Calculated properties

alpha-quartz silicon(IV) oxide (P3₂21, #154), gallium–potassium defect pair (Ga_Si–Kᵢ), charge +1, spin 1/2, about C1 symmetry, nucleus: Si with 4 O at 1.59 to 1.69 Å, 1.69 Å from the atom with the most spin | PBEsol on HSE06 geometries (remark: HSE06, which gave the structure, may spread the hole too far; the isotropic part lacks core polarization) | Fermi-contact hyperfine coupling a for silicon-29: 21.7 MHz | ²⁹Si anisotropic hyperfine parameter b (with A∥ = a + 2b): -0.63 MHz
excess bromine atom in a-TiSi, in one cell, at the highest saddle of the easiest endless path, with nearby atoms Ti 2.40, Ti 2.42, Ti 2.47, Ti 2.68, Ti 3.00 Å away, without zero-point energy | DFT (r2SCAN) (remark: not checked against measurements; a site's energy may be too low, if the glass itself settled; a saddle's energy may be too low, if the glass itself settled; a most stable site has a host atom moved to another place, and a lower one may have been missed; for H in metallic glasses such barriers are mostly above the measured ones; a learned potential made the glass) | diffusion barrier: 3.27 eV
O₃* dissociation to O₂* + O* on Cl/Ru(0001) with 5.9 Cl atoms/nm², 1.02 nm² cell | rev-vdW-DF2 (remark: this method missed its lab check on clean surfaces' barriers; no saddle, as the path falls straight to the products; the top lies below the separated reactants or products) | maximum of the proposed path's energy profile (separately adsorbed products set to zero): 2.76 eV | barrier along the proposed path, relative to the gas-phase reactant: -2.91 eV
bare (110)-oriented W, band of the Mo-Cl stretch of Cl bonded to Mo (one mode per cell) at the reacting site before the step MoO2Cl* → MoO2* + Cl* (earlier: MoO2Cl2 dissociates at its bond to Cl), 1.1 nm² cell | r2SCAN+rVV10 (remark: other bonds also changed, which the equation doesn't show) | ⟨d⟩ of the stretching bonds: 2.292 Å | axial component of the bond's Cartesian interatomic force constant: 11.7 eV/Å²
non-crystalline In–Ga–Zn oxide with [In]:[Ga]:[Zn] = 1:1:4, Zn atom (bonded to 5 O; 3.86 Å from the defect) at an O vacancy holding one H (charge +1; as H on metal; the missing O was bonded to 2 In and 2 Zn; nearest metals In at 1.9 Å, Zn at 2.0 Å, Zn at 2.2 Å, In at 3.0 Å and Ga at 3.0 Å) | DFT (r2SCAN) (remark: such values missed their lab check; a learned potential made the glass) | C_Q (e²qQ/h) of ⁶⁷Zn: -30.0 MHz | EFG asymmetry parameter η: 0.78
ZnO:Ge (P6₃mc) with [Ge] = 8.8×10²⁰ cm⁻³ (2.08% of Zn sites), periodic array of neutral dopants, at the undoped r2SCAN lattice, site symmetry 3m, no spin-orbit coupling | TASK on r2SCAN geometries (remark: not checked against measurements) | electron–dopant scattering potential (rms matrix element × cell volume) for states 0.60 Å⁻¹ apart and 1.05 eV from the band edge: 130 eV Å³
HfSiO4 (I41/amd), Mn on Hf's site, charge +2, spin 5/2, about Cs symmetry, nucleus: Hf with 8 O at 2.07 to 2.34 Å, 3.37 Å from the atom with the most spin | hybrid DFT (HSE06) (remark: hardly checked against measurements for such a metal; the isotropic part lacks core polarization) | Hf-177 isotropic HFCC: 2.00 MHz | axial part (A∥ − A_iso)/2 of the ¹⁷⁷Hf hyperfine tensor: 0.22 MHz
MgO (Fm-3m), Ge on Mg's site, charge +1, spin 1/2, about Oh symmetry | hybrid DFT (HSE06) (remark: this charge is never the stable one) | total spin population on the Ge atoms: 0.36 electrons | total spin population on the Mg atoms: 0.05 electrons | total spin population on the O atoms: 0.60 electrons
cobalt substituted for silicon at the (131) twin boundary in C54-structured TiSi₂, one solute atom per 0.73 nm², with a the shortest axis and c the longest | RPBE (remark: not checked against measurements) | Rice-Wang change in cleavage work per impurity atom (negative when embrittling), impurity left in place on cleavage: 0.70 eV
rutile (titanium(IV) oxide), cobalt replacing titanium, net spin 2 μB at charge +1 and 1 μB at charge 0 | HISS (remark: one charge is never the lowest (negative U); the same atoms are lower as another defect; a lower electronic state was found; depends on the cell's size; the host also self-traps holes; such values missed their lab check) | vertical photoionization energy for hole emission from charge state +1: 2.71 eV
amorphous indium gallium oxide with an atomic In:Ga ratio of 2:1, O atom (bonded to 2 In and 1 Ga; to 3 In and 1 Ga without the defect; 2.71 Å from the defect) at an O vacancy holding one H (charge +1; as H on metal; the missing O was bonded to 2 In and 1 Ga; nearest metals In at 1.9 Å, Ga at 2.0 Å, In at 2.5 Å, In at 3.4 Å and In at 3.4 Å) | LAK on r2SCAN geometries (remark: such values missed their lab check; a learned potential made the glass) | ¹⁷O quadrupole coupling constant (C_Q): 4.91 MHz
bilayer of GaSe-type Ga2SSe (S-Ga-Ga-Se from the bottom) on ZrS2 in AbC AccA stacking, sites lettered from the bottom, anions in capitals, strained to a common lattice | optB86b-vdW (remark: not checked against measurements; sensitive to the choice of valence shells) | interlayer distance between facing atomic planes: 3.021 Å
elementary step cyclo[C(CH₂O)CHCHCHCH]* → cyclo[C(CHO)CHCHCHCH]* + H* on the Rh(100) surface | harmonic transition-state theory on r2SCAN+rVV10//rev-vdW-DF2 (remark: the same calculation in rev-vdW-DF2 missed its lab check on barriers) | log10 of the rate constant of the forward reaction in s⁻¹ at 200 °C: 6.7 | log10 of the rate constant of the forward reaction in s⁻¹ at 300 °C: 7.9 | log10 of the rate constant of the forward reaction in s⁻¹ at 400 °C: 8.8 | log10 of the backward rate constant in site⁻¹ s⁻¹ at 300 °C and unit coverages: 3.6
Pca2₁ ZrO₂ with 6.25% Sn on the cation sites, (001) film at -2% biaxial strain, one quasi-random Zr30Sn2O64 cell, single domain, axis 1 the long one and 3 along the polarization as counted from fluorite | DFT (LDA) (remark: not checked against measurements) | piezoelectric constant e33: -1.29 C m⁻² | piezoelectric constant e31: -0.85 C m⁻² | piezoelectric constant e32: -1.87 C m⁻² | piezoelectric constant e15: -0.05 C m⁻² | piezoelectric constant e24: 0.84 C m⁻²
aluminium nitride, nitrogen–nitrogen defect pair (Nᵢ–Nᵢ), charge +1, spin 1/2, about C1 symmetry, nucleus: Al with 4 N at 1.87 to 1.88 Å, 2.76 Å from the atom with the most spin | DD-PBE0 on HSE06 geometries | quadrupole coupling constant C_Q(²⁷Al): 4.95 MHz | spin-up minus spin-down electron count in the atom's Voronoi cell: 0.011 electrons
aqueous cleavage of the Si-O bond of SiF-O at a corner of the prism Si6O9, on the edge between its two triangles, whose other corners bear H (a cluster model of SiO2) by acid hydrolysis with H3O⁺, 3 further explicit waters, etchant at 1 mol/L, associative path | r2SCAN-D4/SMD//B3LYP-D4 (remark: this method missed its lab check; probably too high, as the hydronium must stay beside the bond) | free energy of the pre-reaction complex with respect to the isolated reactants at 25 °C: 35.5 kJ mol⁻¹ | ΔG_TS1 relative to the sum of the isolated reactants (Si–O bond making, T = 25 °C): 72.5 kJ mol⁻¹ | ΔG of the first intermediate (adduct) vs. separated reactants at 25 °C: 66.5 kJ mol⁻¹ | ΔG‡(TS2) with respect to the separated reactants for Si–O bond formation at 25 °C: 91.3 kJ mol⁻¹ | Gibbs energy ΔG of the 2nd intermediate (addition complex) relative to the infinitely separated reactants at 25 °C: 85.0 kJ mol⁻¹ | Gibbs energy ΔG at 25 °C of the third intermediate (an adduct) referenced to infinitely separated reactants: 96.1 kJ mol⁻¹